DFT results

4H-carborundum (P6_3mc, no. 186), interstitial C complexed with Al on the Si site, 4H polytype, charge +3, Cs symmetry, local vibrational mode: the 2nd highest of 7 found about its light atoms, mostly of atoms other than the defect's C and Al by r²SCAN (remark: further local modes may be missing) => fraction of the mode's kinetic energy on one C atom 1.35 Å from the defect C atom 0.52, fraction of the mode's kinetic energy on one C atom 1.32 Å from the defect C atom 0.44
wurtzite zinc monoxide (P6_3mc, no. 186), Zn-site vacancy complexed with Al on the Zn site, charge -1, C1 symmetry, local vibrational mode: the highest of 7 found about its light atoms, mainly a stretch of O-Al by r²SCAN (remark: the defect has a further local mode, which wasn't calculated) => fraction of the mode's kinetic energy on one O atom 1.73 Å from the defect Al atom 0.63, fraction of the mode's kinetic energy localized on the defect's Al atom 0.34, angle of the mode eigenvector to the crystallographic c axis at the defect's aluminum atom 67 degrees
wurtzite GaN (P63mc), Li on Ga's site next to Mg on Ga's site, charge -1, C1 but nearly Cs symmetry, local vibrational mode: the 5th highest of 5, in a phonon gap by r²SCAN => fraction of the mode's kinetic energy localized on the defect's Li atom 0.46, mode KE fraction on one nearby Mg 0.10, fraction of the mode's kinetic energy on one N atom 2.01 Å from the defect Li atom 0.09, angle of the mode eigenvector to the crystallographic c axis at the defect's lithium atom 67 degrees
zinc-blende GaAs (F-43m), As on Ga's site next to N on As's site, charge 0, C3v symmetry, local vibrational mode: the highest of 2, 2-fold degenerate by r²SCAN => fraction of the mode's kinetic energy localized on the defect's N atom 0.92, mode KE fraction on one Ga at 1.92 Å from defect N (max. of 3 values) 0.03, fraction of the mode's kinetic energy on a Ga atom 1.92 Å from the defect's N atom (2nd largest fraction among 3 such atoms) 0.03, kinetic energy fraction of the mode localised on the 3rd largest contributor of the 3 Ga neighbours at 1.92 Å from the defect N 0.03
cubic calcium difluoride, interstitial F complexed with O on the F site, charge -1, C3v symmetry, local vibrational mode: the 3rd highest of 3, mostly of atoms other than the defect's O and F by r²SCAN (remark: may lie within the host's longitudinal optical band) => squared amplitude of the normalized mass-weighted eigenvector on one F atom at a distance of 2.67 Å from the defect F 0.03
CuAu-I ordered In0.5Ga0.5As, H in an interstitial position complexed with a Ga-site vacancy, In and Ga in alternate (001) planes (the real alloy is mostly random), charge -2, Cs symmetry, local vibrational mode: the 3rd highest of 3, a bend or wag of H across its bond to As by r²SCAN (remark: less sure, as it changed much with one k-point) => fraction of the mode's kinetic energy localized on the defect's H atom 0.97, fraction of the mode's kinetic energy on one As atom 1.51 Å from the defect H atom 0.02, angle of the mode eigenvector to the crystallographic c axis at the defect's hydrogen atom 90 degrees
zinc-blende SiGe (F-43m), vacancy of Ge next to interstitial O, an ordered alloy, charge 0, C2v symmetry, local vibrational mode: the 3rd highest of 5, mostly of atoms other than the defect's O by r²SCAN => fraction of the mode's kinetic energy on a nearby Ge atom (4th largest contribution among 4 such atoms) 0.03
hexagonal La2O3 (P-3m1), N on O's site next to a vacancy of La, charge +1, at a 4-fold site of O, C1 symmetry, local vibrational mode: the 2nd highest of 3, an asymmetric O-N-O stretch by r²SCAN => fraction of the mode's kinetic energy localized on the defect's N atom 0.60, fraction of the mode's kinetic energy on one O atom 1.38 Å from the defect N atom 0.19, fraction of the mode's kinetic energy on one O atom 1.36 Å from the defect N atom 0.18, angle of the mode eigenvector to the crystallographic c axis at the defect's nitrogen atom 47 degrees
anatase titanium(IV) oxide (I4_1/amd, no. 141), N on the O site complexed with Al on the Ti site, charge +4, C1 symmetry, local vibrational mode: the 2nd highest of 4, an asymmetric O-N-O stretch by r²SCAN (remark: the structure may be metastable in r2SCAN) => fraction of the mode's kinetic energy localized on the defect's N atom 0.62, fraction of the mode's kinetic energy on one O atom 1.27 Å from the defect N atom 0.24, fraction of the mode's kinetic energy on one O atom 1.26 Å from the defect N atom 0.12, angle of the mode eigenvector to the crystallographic c axis at the defect's nitrogen atom 88 degrees
α-aluminium oxide (R-3c, no. 167), Zr on the Al site complexed with C on the O site, charge +1, C1 symmetry, local vibrational mode: the only one by r²SCAN (remark: may lie within the host's longitudinal optical band) => fraction of the mode's kinetic energy localized on the defect's C atom 0.53, fraction of the mode's kinetic energy on one Al atom 1.98 Å from the defect C atom 0.09, fraction of the mode's kinetic energy on one Al atom 1.97 Å from the defect C atom 0.06, angle of the mode eigenvector to the crystallographic c axis at the defect's carbon atom 50 degrees
diamond-cubic Ge (Fd-3m), C on Ge's site next to P on Ge's site, at the measured lattice, charge -1, C3v symmetry, local vibrational mode: the 2nd highest of 2, 2-fold degenerate by r²SCAN => fraction of the mode's kinetic energy localized on the defect's P atom 0.73, mode KE fraction on one Ge at 2.37 Å from defect P (max. of 3 values) 0.08, fraction of the mode's kinetic energy on a Ge atom 2.37 Å from the defect's P atom (2nd largest fraction among 3 such atoms) 0.08, kinetic energy fraction of the mode localised on the 3rd largest contributor of the 3 Ge neighbours at 2.37 Å from the defect P 0.08
diamond (carbon), substitutional S atom complexed with a substitutional S atom, charge 0, C2h but nearly D3d symmetry, local vibrational mode: the only one by r²SCAN => proportion of the vibrational mode's kinetic energy carried by one atom of the defect's sulfur pair 0.25, proportion of the vibrational mode's kinetic energy carried by the other atom of the defect's S pair 0.25, angular deviation from ⟨111⟩ of the motion of the other atom of the defect's sulfur pair 1 degrees
wurtzite aluminium nitride, H in an interstitial position complexed with Mg on the Al site, charge 0, Cs symmetry, local vibrational mode: the 2nd highest of 3, a bend or wag of H across its bond to N by r²SCAN => fraction of the mode's kinetic energy localized on the defect's H atom 0.88, angle of the mode eigenvector to the crystallographic c axis at the defect's hydrogen atom 25 degrees
cubic boron monoarsenide (F-43m, no. 216), C on the As site complexed with C on the As site, charge 0, Cs symmetry, local vibrational mode: the 11th highest of 12 found about its light atoms, in a phonon gap by r²SCAN (remark: the structure may be metastable in r2SCAN; further local modes may be missing) => fractional contribution to the mode's kinetic energy from the defect carbon atom whose nearest boron neighbour is further away 0.32, higher of the kinetic energy distribution (KED) fractions for the 2 boron atoms 1.62 Å from the defect's carbon 0.23, kinetic energy fraction of the mode localized on the smaller contributor of the 2 B neighbors at 1.62 Å from the defect C 0.19, squared amplitude of the normalized mass-weighted eigenvector on a B atom 1.63 Å from the defect C 0.09, θ from ⟨110⟩ of the displacement of the defect's C more distant from its nearest B 12 degrees
tungstenite (tungsten(IV) sulfide) (P6_3/mmc, no. 194), Ta on the W site complexed with N on the S site, 2H polytype, at the measured lattice, charge 0, Cs symmetry, local vibrational mode: the 2nd highest of 4, mainly a stretch of Ta-N by r²SCAN => fraction of the mode's kinetic energy localized on the defect's N atom 0.94, squared amplitude of the normalized mass-weighted eigenvector on a Ta atom 2.03 Å from the defect N 0.03, angle of the mode eigenvector to the crystallographic c axis at the defect's nitrogen atom 55 degrees
alpha-quartz SiO2 (P3221), C on Si's site next to interstitial Cu, charge 0, C1 symmetry, local vibrational mode: the 2nd highest of 3, mainly a stretch of O-C by r²SCAN => fraction of the mode's kinetic energy localized on the defect's C atom 0.47, fraction of the mode's kinetic energy on one O atom 1.29 Å from the defect C atom 0.43, fraction of the mode's kinetic energy on one O atom 1.28 Å from the defect C atom 0.03, angle of the mode eigenvector to the crystallographic c axis at the defect's carbon atom 60 degrees
zinc-blende indium monophosphide, S on the P site complexed with N on the P site, charge +1, Cs symmetry, local vibrational mode: the highest of 3, mainly a stretch of In-N by r²SCAN => fraction of the mode's kinetic energy localized on the defect's N atom 0.95, fraction of the mode's kinetic energy on one In atom 2.22 Å from the defect N atom 0.03, angle of the mode eigenvector to a ⟨111⟩ axis at the defect's nitrogen atom 18 degrees
β-gallia (C2/m, no. 12), N on the O site complexed with Li on the Ga site, charge +1, at a 3-fold site of O and a 4-fold site of Ga, C1 symmetry, local vibrational mode: the only one, mainly a stretch of O-N by r²SCAN => fraction of the mode's kinetic energy localized on the defect's N atom 0.56, fraction of the mode's kinetic energy on one O atom 1.28 Å from the defect N atom 0.44
rutile germanium oxide, H in an interstitial position complexed with an O-site vacancy, charge +1, C2v symmetry, local vibrational mode: the highest of 3 by r²SCAN (remark: the H fills the vacancy) => fraction of the mode's kinetic energy localized on the defect's H atom 0.94, angle of the mode eigenvector to the crystallographic c axis at the defect's hydrogen atom 88 degrees
diamond cubic Si (Fd-3m), Pt on Si's site next to interstitial Li, charge -1, Cs symmetry, local vibrational mode: the only one, mainly a stretch of Si-Li by r²SCAN (remark: the ground state's spin is unsure) => squared amplitude of the normalized mass-weighted eigenvector on a Si atom 2.47 Å from the defect Li 0.40, mode KE fraction on one nearby Si 0.18, fraction of the mode's kinetic energy localized on the defect's Li atom 0.14, squared amplitude of the normalized mass-weighted eigenvector on a Si atom 2.64 Å from the defect Li 0.05, higher of the kinetic energy distribution (KED) fractions for the 2 silicon atoms 2.45 Å from the defect's lithium 0.04, kinetic energy fraction of the mode localized on the smaller contributor of the 2 Si neighbors at 2.45 Å from the defect Li 0.02
3C-gallium monophosphide, Te on the P site complexed with N on the P site, charge +1, Cs symmetry, local vibrational mode: the 3rd highest of 3 by r²SCAN => fraction of the mode's kinetic energy localized on the defect's N atom 0.92, squared amplitude of the normalized mass-weighted eigenvector on a Ga atom 2.07 Å from the defect N 0.02, angle of the mode eigenvector to a ⟨111⟩ axis at the defect's nitrogen atom 9 degrees
tetragonal HfSiO4 (hafnium(IV) silicate) (I4_1/amd, no. 141), O-site vacancy complexed with P on the Si site, charge -3, C1 symmetry, local vibrational mode: the only one, mainly a stretch of O-P, in a phonon gap by r²SCAN (remark: may lie within the host's longitudinal optical band) => fraction of the mode's kinetic energy on one O atom 1.71 Å from the defect P atom 0.33, fraction of the mode's kinetic energy localized on the defect's P atom 0.18, modal KE fraction (nearby O, higher value of 2) 0.12, fraction of the mode's kinetic energy on a nearby O atom (smaller contribution of 2 such atoms) 0.08
2H-tungsten(IV) selenide (P6_3/mmc, no. 194), O on the Se site complexed with Cl on the Se site, 2H polytype, at the measured lattice, charge +1, C3v symmetry, local vibrational mode: the 2nd highest of 4, 2-fold degenerate by r²SCAN => fraction of the mode's kinetic energy localized on the defect's O atom 0.95
cubic MgO (magnesium monoxide) (Fm-3m, no. 225), B on the Mg site complexed with B on the Mg site, charge +2, Ci symmetry, local vibrational mode: the 6th highest of 8, mostly of atoms other than the defect's B and B by r²SCAN => proportion of the vibrational mode's kinetic energy carried by the other atom of the defect's B pair 0.03, proportion of the vibrational mode's kinetic energy carried by one atom of the defect's boron pair 0.03
cubic yttrium(III) oxide, interstitial O complexed with interstitial O, charge -2, C1 symmetry, local vibrational mode: the 4th highest of 4, mostly of atoms other than the defect's O and O by r²SCAN (remark: may lie within the host's longitudinal optical band) => squared amplitude of the normalized mass-weighted eigenvector on one O atom at a distance of 2.65 Å from the defect O 0.20, squared amplitude of the normalized mass-weighted eigenvector on one O atom at a distance of 2.63 Å from the defect O 0.18, squared amplitude of the normalized mass-weighted eigenvector on one O atom at a distance of 2.59 Å from the defect O 0.10, squared amplitude of the normalized mass-weighted eigenvector on one O atom at a distance of 2.69 Å from the defect O 0.07, mode KE fraction carried by the defect O closest to Y 0.07, squared amplitude of the normalized mass-weighted eigenvector on one O atom at a distance of 2.64 Å from the defect O 0.02
sphalerite-type cadmium(II) telluride, H in an interstitial position complexed with a Te-site vacancy, charge -1, C2v symmetry, local vibrational mode: the 2nd highest of 3, a bend or wag of H across its bonds to Cd and Cd by r²SCAN (remark: the cell may be too small) => fraction of the mode's kinetic energy localized on the defect's H atom 0.99, angle of the mode eigenvector to a ⟨100⟩ axis at the defect's hydrogen atom 0 degrees
zinc-blende gallium(III) antimonide, O on the Sb site, charge +1, C3v symmetry, local vibrational mode: the 2nd highest of 3 by r²SCAN => fraction of the mode's kinetic energy localized on the defect's O atom 0.66, mode KE fraction on one Ga at 2.03 Å from defect O (max. of 3 values) 0.10, fraction of the mode's kinetic energy on a Ga atom 2.03 Å from the defect's O atom (2nd largest fraction among 3 such atoms) 0.10, kinetic energy fraction of the mode localised on the 3rd largest contributor of the 3 Ga neighbours at 2.03 Å from the defect O 0.10, angle of the mode eigenvector to a ⟨111⟩ axis at the defect's oxygen atom 0 degrees
rhombohedral lanthanum aluminum oxide, H in an interstitial position complexed with a La-site vacancy, charge -2, C2 symmetry, local vibrational mode: the highest of 2, mainly a stretch of O-H by r²SCAN => fraction of the mode's kinetic energy localized on the defect's H atom 0.94, fraction of the mode's kinetic energy on one O atom 0.97 Å from the defect H atom 0.06, angle of the mode eigenvector to the crystallographic c axis at the defect's hydrogen atom 90 degrees
molybdenite (molybdenum(IV) sulfide) (P6_3/mmc, no. 194), H in an interstitial position complexed with Se on the S site, 2H polytype, at the measured lattice, charge +1, C3v symmetry, local vibrational mode: the highest of 2, mainly a stretch of S-H by r²SCAN => fraction of the mode's kinetic energy localized on the defect's H atom 0.97, fraction of the mode's kinetic energy on one S atom 1.36 Å from the defect H atom 0.03, angle of the mode eigenvector to the crystallographic c axis at the defect's hydrogen atom 0 degrees
o-hafnium dioxide (Pca2_1, no. 29), Mg on the Hf site complexed with C on the O site, charge +4, at a 4-fold site of O, C1 symmetry, local vibrational mode: the 4th highest of 4 by r²SCAN => fraction of the mode's kinetic energy localized on the defect's C atom 0.78, fraction of the mode's kinetic energy on an O atom 1.30 Å from the defect's C (larger fraction of 2 such atoms) 0.09, KE(O)/KE(mode) for O at 1.30 Å from defect C (lower ratio of 2 such atoms) 0.06, fraction of the mode's kinetic energy on one O atom 1.27 Å from the defect C atom 0.05
cubic Sc2O3 (Ia-3), Al on Sc's site next to N on O's site, charge +4, C1 symmetry, local vibrational mode: the 2nd highest of 6 found about its light atoms, an asymmetric O-N-O stretch by r²SCAN => fraction of the mode's kinetic energy localized on the defect's N atom 0.59, fraction of the mode's kinetic energy on an O atom 1.33 Å from the defect's N (larger fraction of 2 such atoms) 0.20, KE(O)/KE(mode) for O at 1.33 Å from defect N (lower ratio of 2 such atoms) 0.17, angle of the mode eigenvector to a ⟨110⟩ axis at the defect's nitrogen atom 5 degrees
zinc-blende aluminium arsenide (F-43m, no. 216), C on the As site, charge -1, Td symmetry, local vibrational mode: the 2nd highest of 4, mostly of atoms other than the defect's C, 3-fold degenerate, in a phonon gap by r²SCAN => proportion of the vibrational mode's kinetic energy carried by an Al neighbour 2.03 Å away from the C of the defect (greatest share of 4 such neighbours) 0.15, kinetic energy distribution (KED) fraction for the 2nd most contributing of 4 Al atoms located 2.03 Å from the defect C 0.14, KE(Al)/KE(mode) for Al at 2.03 Å from defect C (3rd highest ratio of 4 such atoms) 0.14, 4th largest fractional contribution to the kinetic energy of the mode among the 4 aluminum atoms 2.03 Å from the defect's carbon atom 0.13